PbTiAs2O8 (C2/m) by HSE => lowest photon energy hν with α ≥ 10 μm⁻¹ 4.536 eV, 589 nm reflectivity 10.21 %, refractive index at 589 nm 1.939, k at 589 nm 0.000, refractive index at 193 nm 2.025, k at 193 nm 0.762